Formula, Symmetry, System, Theory, Theoretical bandgap [eV]
Ga2Cu4TiSc, P4/mmm, -, PBEsol, 0.0
Bi2AgS3F(0 1 0) surface, P21/m, 5.9 Å film, HSEsol+SOC, 1.4
Bi4Sc2Ba3, C2/m, -, r2SCAN, 0.6
HgRh2IrLa2, C2/m, -, HSE12s, 0.0
Ag3Pd, -, "(100) film, about 12 Å thick ({0001} on the underlying hexagonal axes)", PBEsol, 0.0
Hf3Ca2O8, C2/m, -, GW (G0W0@r2SCAN), 6.4
V5Se4, I4/m, -, r2SCAN+rVV10, 0.0
Pd6CuZn2, Fmmm, "(100) surface, 8.0 Å film", SOGGA, 0.0